First-principles data

At the HSE level, Ge2SiN4 [Fd-3m] (+2% biaxial strain in the (111) plane) shows a computed bandgap of 2.73 eV. According to r2SCAN+D3(BJ)+SOC, zinc-blende cadmium telluride has a computed bandgap of 0.96 eV. Experiment gives it a band gap of 1.5 eV (zinc blende). According to HSE, MnSn2 [Pnnm] (remark: not the ground state; doubtful: it relaxed to a cell whose proportions differ from the given one's by over 8%) has a computed bandgap of 0.00 eV. According to LDA (VWN), cobalt distannide [I4/mcm] (uniaxial strain ε = +2.4% along [100]) has a computed bandgap of 0.00 eV.